First-principles data

With transition-state theory on r2SCAN+rVV10, we obtain for the etch step (*O)SiF3 + Cl2(g) → *OCl + SiClF3(g) (Cl2 breaking the last Si-O back bond; once the site has reacted with 1 HF) on a-SiO2 with 4.1 surface OH sites per nm² (at the Si that starts bonded to F at 1.56, F at 1.57, F at 1.58 and O at 1.59 Å, whose 1.59 Å bond breaks, 1.45 nm² cell) (remark: this method missed its lab check on barriers; a lower path may exist; one patch of a glass that a learned potential made; one site of one small amorphous model; the surface is metastable, as it has a lower form) a base-10 logarithm of the reaction rate in s⁻¹ per unoccupied site, starting from the gaseous reactant at 1 Torr and 25 °C of -48.6, a base-10 logarithm of the reaction rate in s⁻¹ per unoccupied site, starting from the gaseous reactant at 1 Torr and 250 °C of -27.0, a base-10 logarithm of the reaction rate in s⁻¹ per unoccupied site, starting from the gaseous reactant at 1 Torr and 600 °C of -15.3, a base-10 logarithm of the first-order rate constant in s⁻¹ for reaction of the adsorbed reactant at 25 °C of -45.1, a base-10 logarithm of the first-order rate constant in s⁻¹ for reaction of the adsorbed reactant at 250 °C of -20.7 and a base-10 logarithm of the first-order rate constant in s⁻¹ for reaction of the adsorbed reactant at 600 °C of -7.8.
Calculations on the reaction Si2H6(g) + Cl* → SiH3* + SiH3Cl(g) (exchange with a surface group; the two bonds swap partners) at a surface Sn atom next to Ge on Cl-covered Ge(001)-2×1 (2.56 nm² cell) with transition-state theory on rev-vdW-DF2//r2SCAN+rVV10 (remark: not checked against measurements) yield a log₁₀ of the rate of crossing the barrier from the gas, per free site, in s⁻¹, at p = 1 Torr and T = 300 °C of -12.3, a log₁₀ of the rate of crossing the barrier from the gas, per free site, in s⁻¹, at p = 1 Torr and T = 400 °C of -10.2, a log₁₀ of the rate of crossing the barrier from the gas, per free site, in s⁻¹, at p = 1 Torr and T = 500 °C of -8.7, a log₁₀ of the first-order rate constant for reaction from the adsorbed state, in s⁻¹, at 300 °C of -2.9, a log₁₀ of the first-order rate constant for reaction from the adsorbed state, in s⁻¹, at 400 °C of -0.6 and a log₁₀ of the first-order rate constant for reaction from the adsorbed state, in s⁻¹, at 500 °C of 1.1.
Calculations on the etch step (*C)2(*CH)CH + H2O(g) → (*C)(*CH)CH(OH) + *CH (H2O breaking the C-C back bond) on (2×1)-reconstructed diamond(100) surface, each dimer carbon bonded to a single H (1.01 nm² cell) with transition-state theory on RPBE//r2SCAN+rVV10 (remark: r2SCAN+rVV10 missed its lab check on barriers) yield a base-10 logarithm of the reaction rate in s⁻¹ per unoccupied site, starting from the gaseous reactant at 1 Torr and 25 °C of -87.2, a base-10 logarithm of the reaction rate in s⁻¹ per unoccupied site, starting from the gaseous reactant at 1 Torr and 250 °C of -48.4 and a base-10 logarithm of the reaction rate in s⁻¹ per unoccupied site, starting from the gaseous reactant at 1 Torr and 600 °C of -27.6.
Calculations on the etch step (*Si)SiBr3 + Br(g) → *Si• + SiBr4(g) (Br• breaking the last Si-Si back bond; once the site has reacted with 2 HBr) on Si(111) with one H on each top Si atom (1.15 nm² cell) with transition-state theory on RPBE//r2SCAN+rVV10 (remark: r2SCAN+rVV10 missed its lab check on barriers; semilocal DFT tends to lower or remove radicals' barriers; the path was followed in a higher electronic state; without the halogen atom's spin-orbit coupling) yield a log10 of the rate per vacant site in s⁻¹ for barrier crossing from the gas phase, 1 Torr and 25 °C of -3.5, a log10 of the rate per vacant site in s⁻¹ for barrier crossing from the gas phase, 1 Torr and 250 °C of -0.2 and a log10 of the rate per vacant site in s⁻¹ for barrier crossing from the gas phase, 1 Torr and 600 °C of 1.6.